Simulation summary

Calculations on C6* (chain) → CCCC* + C2* on Ni/Si-terminated NiSi(111) (chain-C6: a chain of bare carbon atoms) with harmonic transition-state theory on rev-vdW-DF2 (remark: this method missed its lab check on barriers; the saddle has no imaginary mode on a rigid slab; the barrier may be too low, as DFT didn't follow the whole path) yield a log10 kb (s⁻¹ per site, unit coverages) at 300 °C of -1.0.